Calculations on AgAlGeS4 [I-4, #82] (-1% uniaxial strain parallel to [001]) with TASK yield a calculated band gap of 2.8 eV.